- (110) zinc-blende SiGe surface (F-43m), d_slab = 15.7 Å, hydrogen termination: HSE06@PBE ionization energy 4.82 eV